Computed values

Calculations on solid Al3(C6H18PSi2)3H6 (C6H18PSi2 has SMILES C[Si](C)(C)[P-][Si](C)(C)C) (molecular crystal, space group P63) with rev-vdW-DF2 yield an average Al–P bond length of 2.427 angstrom, a shortest intermolecular C···H distance of 2.77 angstrom, a shortest H···H contact between neighboring molecules of 2.33 angstrom and a shortest C···C contact between neighboring molecules of 3.59 angstrom.